## orthorhombic SnLa2O5 (space group Pnma)
r²SCAN results
bulk modulus: 124 GPa

## orthorhombic Mn3Cs2S4 (space group Ibam)
r2SCAN+U results
bulk modulus: 28 GPa

## orthorhombic PtCaGe (space group Pnma)
PBEsol results
bulk modulus: 102 GPa

## tetragonal CoZr4 (space group I4/mmm)
r²SCAN results
bulk modulus: 101 GPa

## beta-CrSr2O4
r2SCAN+U results
bulk modulus: 71 GPa

## monoclinic SnSe3 (space group P21/m)
r2SCAN+rVV10 results
bulk modulus: 21 GPa

## orthorhombic AlTi2Ge3 (space group Amm2)
r²SCAN results
bulk modulus: 120 GPa

## tetragonal CaCs2H4 (space group I4/mmm)
r²SCAN results
bulk modulus: 16 GPa